DFT results

[r2SCAN] Y12Zn6Sn (Im-3): volume = 26.6 Å³/atom
[r2SCAN] Sc2Mg2CuAu2Zn (P-4m2): volume = 17.6 Å³/atom